Calculated properties

NbSb3O8 (No. 7); r²SCAN; average Bader volume of Nb 9.0 Å3; average Bader volume of Sb 15.1 Å3; average Bader volume of O 13.2 Å3
RhGaSe3 (No. 62); r2SCAN+rVV10; average Bader volume of Ga 14.7 Å3; average Bader volume of Rh 15.7 Å3; average Bader volume of Se 28.6 Å3